Calculations on Cu on Ga's site next to O on As's site in zinc-blende GaAs in F-43m (charge -1, atom: As with 1 Cu at 2.30 Å and 3 Ga at 2.41 to 2.43 Å, 2.3 Å from the defect) with r2SCAN ΔSCF (remark: such values missed their lab check; one k-point can split like atoms by about 0.3 eV) yield an As 3d binding energy shift with respect to the pristine bulk of -0.70 eV, an initial-state component of the arsenic 3d XPS chemical shift, referenced to the defect-free host of -0.72 eV and a final-state relaxation contribution to the As 3d BE shift from the perfect-lattice value of 0.02 eV.